1. wurtzite GaN with Ca on 4.17% of the cation sites and Ge on 4.17% of the cation sites, stress-free, one quasi-random Ga44Ca2Ge2N48 cell: DFT-r2SCAN (remark: not checked against measurements) static permittivity perpendicular to c (at fixed strain) 9.82, static permittivity along c (at fixed strain) 10.83
2. wurtzite GaN with Be on 25% of the cation sites and Ge on 25% of the cation sites, stress-free, one quasi-random Ga24Be12Ge12N48 cell: DFT-r2SCAN (remark: not checked against measurements) static permittivity perpendicular to c (at fixed strain) 10.12, static permittivity along c (at fixed strain) 11.09